Calculated properties

Q: What does r²SCAN with HSE06 band edges give for a Rh substitutional on Mg (RhMg) in rutile magnesium fluoride [P42/mnm] (best-case growth conditions for incorporation, μ_Rh = 0 eV and μ_Mg = -6.68 eV with the elemental standard states as zero) (remark: an unsure finite-size correction; not checked against measurements)?
A: The ΔE_f(q = +2) with the Fermi energy at the VBM is -4.53 eV and the ΔE_f(q = -3) with the Fermi energy at the VBM is 27.68 eV.

Task: estimate the r²SCAN with HSE06 band edges result for a Ca substitutional on Li (CaLi) in rhombohedral LN [R3c] (best-case growth conditions for incorporation, μ_Ca = -3.64 eV and μ_Li = -1.75 eV with the elemental standard states as zero) (remark: not checked against measurements).
Answer: ΔE_f(q = +1) with the Fermi energy at the VBM -3.16 eV and E_form (E_F at midgap) -0.64 eV

Q: What does r²SCAN with HSE06 band edges + a polaron self-interaction correction give for a Pt substitutional on Al (PtAl) in InAl3As4 [P-43m] (atomically ordered alloy, growth limit most favourable to defect formation, platinum and aluminum chemical potentials of -1.24 and -0.98 eV, respectively, measured from the elements) (remark: not checked against measurements)?
A: The ΔE_f(q = 0) with the Fermi energy at the VBM is 2.68 eV and the E_form (E_F at midgap) is 2.68 eV.

Task: estimate the r²SCAN with HSE06 band edges result for a Sb substitutional on Ga (SbGa) in Ga3AlP4 [P-43m] (atomically ordered alloy, growth limit most favourable to defect formation, antimony and gallium chemical potentials of 0 and -1.05 eV, respectively, measured from the elements) (remark: not checked against measurements).
Answer: ΔE_f(q = +2) with the Fermi energy at the VBM -0.21 eV, ΔE_f(q = +1) with the Fermi energy at the VBM 0.79 eV, ΔE_f(q = 0) with the Fermi energy at the VBM 2.24 eV and E_form (E_F at midgap) 1.93 eV